First-principles data

the first transition state in the aqueous cleavage of the Si-Si bond of Si(SiH3)2(OH)-SiH3 (a cluster model of silicon) by water (helped by ethylenediamine), 3 further explicit waters, etchant at 1 mol/L, associative path; at this point: Si-O forms and H transfer
functional: ωB97M-V/SMD//B3LYP-D4
Si-Si Wiberg bond order (bond to the leaving group): 0.96
intrinsic atomic orbital charge on the central Si: 0.52 e
intrinsic atomic orbital charge on the leaving Si: 0.37 e
Si-O Wiberg bond order (forming bond): 0.10

the second transition state in the aqueous oxidation of the Si-Si bond of SiH3-SiH3 (a cluster model of silicon) by H2O2, 3 further explicit waters, etchant at 1 mol/L, multistep oxidation; at this point: Si-O forms, Si-Si breaks, O-O breaks and H transfer
functional: ωB97M-V/SMD//B3LYP-D4
Si-Si Wiberg bond order (bond to the leaving group): 0.75
intrinsic atomic orbital charge on the central Si: 0.64 e
intrinsic atomic orbital charge on the leaving Si: 0.32 e